First-principles data

- Mo at the coincidence boundary between Ir (111) and hexagonal wurtzite AlN (000-1) terminated by N, solute coverage 1 atom per 0.77 nm², 4:3 coincidence cell, 30° rotation, AlN strained 1% and 1%: r2SCAN (remark: not checked against measurements; an idealized interface, with no sites tried inside the AlN; the fracture surfaces are metastable) free-surface segregation energy from a substitutional site in bulk Ir (negative if bound) (solute on the Ir fracture surface) -0.21 eV